- C1 N1 Nb2 (No. 187): r2SCAN+rVV10 calculated electronic band gap 0.00 eV
- BaAgBr3 (Cmcm): r2SCAN+rVV10 calculated electronic band gap 2.69 eV
- Ba1 Ge1 O6 Sr1 Ti1 (No. 47): HSE06 calculated electronic band gap 3.90 eV
- In4As2Se3 (Imm2): r2SCAN calculated electronic band gap 0.46 eV